First-principles data

* Heusler Ni2MnSb [Fm-3m], (110) surface, ending in Ni2MnSb over Ni2MnSb: DFT-r2SCAN electron work function 4.39 eV
* (31-1) Ba2Hf3O8 surface [C2/m], terminated by O over O and Hf, from the bulk band edges: DFT-r2SCAN conduction band minimum below the vacuum level 1.48 eV
* (001) Sr3Sn2O7 surface [Cmcm], terminated by half a layer of O over Sr3Sn2O3: DFT-r2SCAN theoretical band gap at the surface 2.19 eV
* YAuAl3 [I4mm], (001) surface, ending in Y over Al and, on the other side, ending in Au over 2 Al: DFT-r2SCAN mean surface excess energy per unit area 1.54 J/m², mean surface stress (fxx + fyy)/2 (tension positive) -0.7 N/m
* A-type lanthanum oxide, Fe_La: r2SCAN with HSE06 band edges (remark: further charges may be stable) (+3/+2) charge transition level above the VBM 0.69 eV, (+3/+2) charge transition level below the CBM 4.60 eV, (+2/+1) charge transition level above the VBM 0.97 eV, (+2/+1) charge transition level below the CBM 4.31 eV, (+1/0) charge transition level above the VBM 0.98 eV, (+1/0) charge transition level below the CBM 4.31 eV
* (010) NbFeGe surface [Amm2], terminated by half a layer of Fe over Ge: DFT-r2SCAN electron work function 4.22 eV
* tetragonal zirconia, F_i migration, q=-1: DFT-HSE06 (remark: With this defect the whole of the smaller supercell can distort from the tetragonal structure, and fall in r2SCAN by 0.4 eV; this method missed its lab check) migration energy for three-dimensional diffusion 1.19 eV
* (001) NiSi3P3 surface [P21], terminated by Si over SiP: DFT-r2SCAN electron work function 4.95 eV
* columbite titanium dioxide, H_i: r2SCAN with HSE06 band edges (remark: further charges may be stable) E_ZPL (hole capture, initial charge 0) 3.76 eV, Franck-Condon shift dFC for capture of a hole by a center of charge 0 0.67 eV, mean phonon energy of the q → q + 1 hole-capture transition with q = 0 82 meV, Huang–Rhys factor (lower bound) for hole capture in the 0 charge state 8.2, classical nonradiative hole-trapping barrier (defect charge 0 before capture) 3.54 eV, PL band maximum ħω_max for radiative capture of a VBM hole in charge state 0 3.09 eV
* Ruddlesden–Popper Ba3Zr2O7, Zr_i: r2SCAN with HSE06 band edges (remark: further charges may be stable) (+4/+3) charge transition level above the VBM 4.02 eV, (+4/+3) charge transition level below the CBM 0.66 eV
* α-gallium oxide: r2SCAN with HSE06 band edges p-type doping limit above the VBM 1.11 eV, n-type doping limit (E_CBM − EF) -0.35 eV
* W3Mo [P2/m], (001) surface, ending in Mo over W: DFT-r2SCAN electron work function 4.11 eV
* (131) Ir2AuZn3 surface [Cmmm], terminated by Ir2AuZn3 over Ir2AuZn3: DFT-r2SCAN Ir surface-atom displacement along the outward normal, referenced to the slab center -0.17 Å, Au surface-atom displacement along the outward normal, referenced to the slab center 0.15 Å
* AgSCN [C2/c], (10-1) surface, ending in S over C, from the bulk band edges: DFT-HSE06 E_vac − E_VBM 6.41 eV
* (011) C3H9AsN6O4 surface [P-1], terminated by H over H2O2, from the bulk band edges: DFT-HSE06 conduction band minimum below the vacuum level 1.28 eV
* manganese disulfide [P-3m1]: r2SCAN+rVV10 centre-to-centre layer separation in the crystal 5.68 Å, shortest interatomic distance between layers 3.56 Å
* KTl2IrBr8 [P2/m]: r2SCAN+rVV10 formation enthalpy -0.76 eV atom⁻¹
* kappa-alumina, Va_O, Wyck. 4a, frac. coords. 0.02 0.17 0.14: r2SCAN with HSE06 band edges PL FWHM (300 K, electron capture, initial charge +1) 0.94 eV
* Ni5AsTe2 [I4/mmm]: r2SCAN+rVV10 formation enthalpy -0.20 eV atom⁻¹
* (110) Nb3As surface [P42/n], terminated by Nb over Nb and Nb: DFT-r2SCAN tensile surface stress τ averaged over in-plane directions 0.5 N/m
* (20-1) Sc2FeSi2 surface [C2/m], terminated by Sc over ScSi: DFT-r2SCAN Sc surface-atom displacement along the outward normal, referenced to the slab center -0.16 Å
* CaAgP [P-62m], Va_Ag, in the growth limit that most favours this defect: r2SCAN with HSE06 band edges formation energy (EF = Eg/2) 0.26 eV
* NaCl-type strontium oxide, S_O, in the growth limit that most favours this defect: r2SCAN with HSE06 band edges (remark: further charges may be stable) formation energy in the 0 charge state with the Fermi level at the valence band maximum 1.64 eV
* zinc telluride [F-43m], Ta_Zn: DD-RSH-CAM (+3/+2) charge transition level above the VBM 0.00 eV, (+3/+2) charge transition level below the CBM 2.80 eV, (+2/+1) charge transition level above the VBM 0.31 eV, (+2/+1) charge transition level below the CBM 2.49 eV, (+1/0) charge transition level above the VBM 1.83 eV, (+1/0) charge transition level below the CBM 0.97 eV
* Ge3N4 [P31c], interstitial H, in the growth that favours it most: r2SCAN with HSE06 band edges formation energy (EF = Eg/2) 0.71 eV
* (101) Cs4PbO4 surface [P21/c], terminated by 2 O over O, from the bulk band edges: r2SCAN+rVV10 conduction band minimum below the vacuum level 1.39 eV
* C10H6N2O4 [P-1], Va_O, atomic position 2i: 0.29, 0.43, 0.92: r2SCAN+rVV10 with HSE06 band edges (remark: Its formation energy is below zero at every Fermi level, so either the crystal takes up this defect in bulk, or a competing phase that would limit it isn't listed) number of unpaired electrons in the +1 charge state 1, number of unpaired electrons in the 0 charge state 0.00
* gamma-bismuth triborate, O_i: r2SCAN with HSE06 band edges (remark: further charges may be stable) (+1/0) charge transition level above the VBM 0.98 eV, (+1/0) charge transition level below the CBM 3.95 eV, (0/-2) charge transition level above the VBM 2.92 eV, (0/-2) charge transition level below the CBM 2.02 eV
* (110) cubic perovskite BaNbO3 surface, terminated by half a layer of O over BaNbO: DFT-r2SCAN surface energy 1.52 J/m²
* (10-11) Ca2MgO3 surface [P-3m1], terminated by half a layer of Ca over O and Ca, from the bulk band edges: DFT-r2SCAN E_vac − E_VBM 3.83 eV
* ZnAl2GeN4 [I-42m], Si on Al's site: r2SCAN with HSE06 band edges (+1/0) charge transition level above the VBM 4.18 eV, (+1/0) charge transition level below the CBM 0.05 eV
* scheelite-type yttrium orthovanadate, Si_V: r2SCAN with HSE06 band edges (remark: further charges may be stable) ZPL position for electron capture by a center of charge 0 3.12 eV, structural relaxation energy after a defect of charge 0 captures an electron 1.05 eV, average phonon energy ⟨ħω⟩ for electron trapping at a defect of charge 0 62 meV, lower-bound Huang-Rhys factor for capture of an electron by the defect with charge 0 17.1, classical electron capture barrier ΔEb (initial charge 0) 1.02 eV, peak emission energy Eem for electron capture at charge 0 (if radiative) 2.07 eV